cubic LiIn₅Se₈ (space group F4̄3m), temperature: 300 / Boltzmann equation in PET-MAD, on a structure that the potential relaxed and DFT didn't / average phonon thermal conductivity at room temperature from Boltzmann transport with an ML potential: 2.14 W/m-K / phonon thermal conductivity in the direction of highest conductivity at room temperature from Boltzmann transport calculations with an ML potential: 2.14 W/m-K / min. principal κ_L (300 K, BTE, MLIP): 2.14 W/m-K / κ_L,max/κ_L,min at room temperature (MLIP, BTE): 1.00 / average lattice thermal conductivity without isotope scattering at room temperature from the Boltzmann transport equation with a machine-learned interatomic potential: 2.15 W/m-K / average phonon linewidth-to-frequency ratio at room temperature from the Boltzmann transport equation with a machine-learned interatomic potential: 3.20 %